DFT results

Calculations on a Σ5(310) Cu GB with C_i at site 1 and C_Cu at the loose site with PET-MAD (a learned potential) yield a segregation energy per point defect of -0.811 eV, a grain boundary excess energy of -0.341 J/m2 and a GB expansion eGB of 1.05 Å.
Calculations on O/Co(0001) (30 L O2 at 400 K) with BEEF-vdW (VASP) yield an adsorption energy E_ads of the final O adatoms of -2.04 eV and an average O adsorption energy of -2.31 eV.
Calculations on the As jump along the O-Si⁴⁺-O unit around site 27 (Si-O-Si bond angles of 156° and 132°) at the Si(001)-SiO2 interface with roughness with PET-MAD (a learned potential) yield a site energy difference (final site minus initial site) of 0.506 eV and a migration energy of 1.31 eV.
With r²SCAN, we obtain for the P-for-Ge substitution on the amorphous side of the Ti0.33(Si,Ge)0.67/Si0.5Ge0.5 junction (sample 4, site 4, local environment: 2 Ti, 3 Ge, 1 Si) an excess volume introduced by the dopant of -3.15 Å³, a residual energy E_res after removing the dopant of 0.0012 eV and a magnitude of the residual volume change ΔV_res after dopant removal of 0.21 Å³.